DFT results

reactant complex of the gas-phase ligand exchange AlH(CH3)2 + Al(N(CH3)2)3 → Al(N(CH3)2)(CH3)2 + AlH(N(CH3)2)2, S = 0
functional: ωB97X-D3(BJ)
Al-H bond length (bond that breaks during the reaction): 1.59 Å
MBO of the Al–H bond that breaks in the reaction: 0.98
Al-N bond length (bond that breaks during the reaction): 1.95 Å
MBO of the Al–N bond that breaks in the reaction: 0.66
aluminum–nitrogen distance for the bond that the reaction forms: 1.94 Å
Al-N Mayer bond order (bond formed by the reaction): 0.62